Simulation summary

At the PBEsol level, TiZr₄In (P2/m, #10) shows an electronic density of states near the Fermi level (within about 0.4 eV) of 1.266 states/eV per atom, a modulus of rigidity (Hill average) of 36.69 GPa, an E_Hill of 98.36 GPa, a VRH Poisson's ratio of 0.340, a polycrystalline longitudinal elastic wave velocity vl of 4.667 km s⁻¹ and a S-wave velocity of the polycrystalline material of 2.296 km s⁻¹.
According to SOGGA, a neutral O interstitial in TaMo4 (I4/mmm) (25-atom cell) has an electronic density of states near the Fermi level (within about 0.4 eV) of 0.532 states/eV per atom.
At the r2SCAN level, neutral Y on the Sr site (Y_Sr) in SrY₃In₄ (P4/mmm, #123) (supercell of 32 atoms) shows an electronic density of states near the Fermi level (within about 0.4 eV) of 0.550 states/eV per atom.
According to HSE12s, Ti substituting for Nb (6-fold site) in Nb3Si2 (P4/mbm) (1 in 18) has an electronic density of states near the Fermi level (within about 0.4 eV) of 0.434 states/eV per atom.
At the rev-vdW-DF2 level, neutral Sn on the Cu site (Sn_Cu) in Pd₂CuSn (P4/mmm, #123) (supercell of 32 atoms) shows an electronic density of states near the Fermi level (within about 0.4 eV) of 0.504 states/eV per atom.
According to BEEF-vdW, the neutral H interstitial (Hᵢ) in LaCoC (P4₂/mmc, #131) (supercell of 24 atoms) has an electronic density of states near the Fermi level (within about 0.4 eV) of 0.653 states/eV per atom.
According to r²SCAN+rVV10, HfNiGe (Pnma) has an electronic density of states near the Fermi level (within about 0.4 eV) of 0.352 states/eV per atom.
According to r²SCAN+SOC, Pd13Tl9 (P-3m1) has an electronic density of states near the Fermi level (within about 0.4 eV) of 0.353 states/eV per atom.
According to AM05+U, a substitutional Zr impurity at the La site (Zr_La) in LaIrAl₃ (I4mm, #107) (substituted fraction x = 1/5) has an electronic density of states near the Fermi level (within about 0.4 eV) of 0.570 states/eV per atom.
According to r²SCAN+D3(BJ), a neutral Se vacancy (site 7 of 9) in Pt5Se9Te (P3m1) (45-atom cell) has an electronic density of states near the Fermi level (within about 0.4 eV) of 0.260 states/eV per atom.
According to HSE06, Ni substituting for Au in AuCu5Zn2 (Pbam) (1 in 4) has an electronic density of states near the Fermi level (within about 0.4 eV) of 0.225 states/eV per atom.
According to OFR2, Mg₆CrS₈ (Fm-3m, #225) has an electronic density of states near the Fermi level (within about 0.4 eV) of 0.506 states/eV per atom, a spin polarization near EF of 47.52 % and a maximum atom-resolved spin moment of 2.662 μB.
At the r2SCAN level, Pb substituting for Ga in Cr2GaC MAX phase (P63/mmc) (25% Pb) shows an electronic density of states near the Fermi level (within about 0.4 eV) of 0.556 states/eV per atom, a spin polarization near EF of 20.64 %, a total magnetic moment per cell of 11.44 μB and a maximum atom-resolved spin moment of 2.281 μB.
According to r2SCAN, Ti₃MoSi₄ (Pmmm, #47) has an electronic density of states near the Fermi level (within about 0.4 eV) of 0.558 states/eV per atom.
According to r²SCAN-L, a substitutional Ga impurity at the Tl site (Ga_Tl) in YbPdTl (P31m, #157) (substituted fraction x = 1/9) has an electronic density of states near the Fermi level (within about 0.4 eV) of 0.437 states/eV per atom.
At the r²SCAN+D3(BJ)-ATM level, SrMgTiPt₂ (I-4m2, #119) shows an electronic density of states near the Fermi level (within about 0.4 eV) of 0.823 states/eV per atom.
At the MS-B86bl level, neutral Al on the P site (Al_P) (next to 4 In) in ordered In₁.₅Al₀.₅NP (P3m1, #156) (supercell of 32 atoms) shows an electronic density of states near the Fermi level (within about 0.4 eV) of 0.062 states/eV per atom.
According to PBEsol, a neutral missing Sn atom (v_Sn) in Ti₂ZnSn (P4/mmm, #123) (supercell of 32 atoms) has an electronic density of states near the Fermi level (within about 0.4 eV) of 0.920 states/eV per atom.
According to r2SCAN, Hf substituting for Ti in Pb2TiNbO6 (P4/mmm) (1 in 4) has an electronic density of states near the Fermi level (within about 0.4 eV) of 0.291 states/eV per atom.
According to r2SCAN, Cu substituting for Zn in TiAu3Zn2 (P4/mmm) (1 in 8) has an electronic density of states near the Fermi level (within about 0.4 eV) of 0.430 states/eV per atom, a spin polarization near EF of 15.10 %, a total magnetic moment per cell of 4.178 μB and a maximum atom-resolved spin moment of 0.872 μB.
At the SOGGA11 level, Pd9Ni2Te (P4/mmm) shows an electronic density of states near the Fermi level (within about 0.4 eV) of 1.416 states/eV per atom, a spin polarization near EF of -29.01 % and a maximum atom-resolved spin moment of 0.729 μB.
At the MS2 level, neutral W on the Hf site (W_Hf) in HfW₂C₂ (R-3m, #166) (supercell of 35 atoms) shows an electronic density of states near the Fermi level (within about 0.4 eV) of 0.432 states/eV per atom.
According to r²SCAN-L, a substitutional Lu impurity at the Ti site (Lu_Ti) in L12 TiPt₃ (substituted fraction x = 1/8) (remark: doubtful) has an electronic density of states near the Fermi level (within about 0.4 eV) of 0.522 states/eV per atom.
According to HSE06, a substitutional Mg impurity at the Ag site (Mg_Ag) in SrAg₃Al₂ (P6/mmm, #191) (substituted fraction x = 1/18) has an electronic density of states near the Fermi level (within about 0.4 eV) of 0.370 states/eV per atom.
According to PBEsol, Sc3Cu2Zn (P-3m1) has an electronic density of states near the Fermi level (within about 0.4 eV) of 0.878 states/eV per atom.
According to PBEsol, Ge substituting for Au in L10 AuCu (P4/mmm) (6.25% Ge) has an electronic density of states near the Fermi level (within about 0.4 eV) of 0.300 states/eV per atom.
At the rSCAN level, a substitutional N impurity at the B site (N_B) in ruthenium monoboride (P-6m2, #187) (5.56% N-doped) shows an electronic density of states near the Fermi level (within about 0.4 eV) of 0.297 states/eV per atom.
At the r²SCAN+D3(BJ) level, AgAu₃Cu₂Sn₂ (Pm, #6) shows an electronic density of states near the Fermi level (within about 0.4 eV) of 0.319 states/eV per atom.
According to PBEsol, a neutral missing Ni atom (v_Ni) (site 3 of 4) in CrFe₂Ni₉ (P4/mmm, #123) (supercell of 48 atoms) has an electronic density of states near the Fermi level (within about 0.4 eV) of 1.024 states/eV per atom, a spin polarization near EF of -9.32 %, a total magnetic moment per cell of 45.94 μB and a maximum atom-resolved spin moment of 2.970 μB.
At the optB88-vdW level, PtAg₃ (Pm-3m, #221) shows an electronic density of states near the Fermi level (within about 0.4 eV) of 0.324 states/eV per atom.
According to PBEsol, a substitutional Zn impurity at the Fe site (Zn_Fe) in FeCo₈Ni (Pm, #6) (substituted fraction x = 1/4) has an electronic density of states near the Fermi level (within about 0.4 eV) of 1.061 states/eV per atom, a spin polarization near EF of -42.87 %, a total magnetic moment per cell of 59.57 μB and a maximum atom-resolved spin moment of 2.385 μB.
According to PBEsol, CaAu₂Al (Pnma, #62) has an electronic density of states near the Fermi level (within about 0.4 eV) of 0.353 states/eV per atom, a modulus of rigidity (Hill average) of 31.72 GPa, an E_Hill of 84.20 GPa, a VRH Poisson's ratio of 0.327, a polycrystalline longitudinal elastic wave velocity vl of 3.584 km s⁻¹ and a S-wave velocity of the polycrystalline material of 1.816 km s⁻¹.